First-principles data

Compound; Space group; Case; Functional; Result
ordered GeSe₀.₂₅S₀.₇₅; -; two-dimensional (2D) nanosheet; MACE-MPA-0 (machine-learned potential); formation energy per atom -0.2 eV per atom
PbCdSeTe; R3m; (11-20) face, 8.7-Å-thick slab; LDA; electron affinity χ 3.7 eV
ordered HfSe₀.₅S₁.₅; Cm; -; PBE+D3(BJ); formation energy per atom -1.6 eV per atom
Ce₂S₂Te; P-3m1; neutral Te vacancy (VTe), calculated in a cell of 30 atoms; PBE; "total spin magnetic moment of the cell 14 μ_B; maximum site-projected spin moment 1.062 μ_B"